C in Fd-3m, Mg on C's site next to O on C's site, charge 0, spin 1, about Cs symmetry, nucleus: C with 4 C at 1.53 to 1.55 Å, 6.13 Å from the atom with the most spin, mean of 2 alike | hybrid DFT (HSE06) (remark: the ground state is unsure) | isotropic HFCC for ¹³C: 12.4 MHz | axial component b of the carbon-13 hyperfine tensor (A∥ = a + 2b): 2.41 MHz | atomic spin population (Voronoi partitioning): 0.035 electrons | spin-up minus spin-down s occupation in the atom's PAW sphere: 0.004 electrons | PAW-sphere p spin population of the atom: 0.023 electrons
4H-SiC, fluorine–phosphorus complex (F(C)–P(C)), 4H polytype, charge +1, spin 1/2, on the quasi-cubic site of C and the quasi-cubic site of C, about C1 symmetry, nucleus: C with 4 Si at 1.87 to 1.89 Å, 4.98 Å from the atom with the most spin | hybrid DFT (HSE06) | isotropic HFCC for ¹³C: 27.6 MHz | axial component b of the carbon-13 hyperfine tensor (A∥ = a + 2b): 2.33 MHz | atomic spin population (Voronoi partitioning): 0.026 electrons | spin-up minus spin-down s occupation in the atom's PAW sphere: 0.004 electrons | PAW-sphere p spin population of the atom: 0.012 electrons